cattierite (cobalt disulfide), (001) slab, 5.4 Å film by PBEsol => EA 4.8 eV
rhombohedral ordered Mg<sub>0.5</sub>Cd<sub>0.5</sub>Te(11-20) surface in R3m, 4.6 Å film by PBEsol => EA 3.3 eV
hexagonal lithium arsenide (Li<sub>3</sub>As) in P6/mmm, (11-20) slab, 6.8 Å film by PBE+D3(BJ) => EA 3.2 eV
tetragonal ordered AlP<sub>0.5</sub>As<sub>0.5</sub>(100) surface in P-4m2, 17.9 Å film by PBE => EA 4.4 eV